First-principles data

C14 Laves phase NbFe2 [P63/mmc] / DFT (PBEsol) / volume 12.4 Å³ per atom